DFT results

Compound; Space group; Functional; Remark; Excess enthalpy over a mechanical mixture of Pa-3 SnN2 and Pa-3 SnP2 [meV per atom]
rhombohedral N3P5Sn4; R3; DFT (r2SCAN); doubtful; 78.29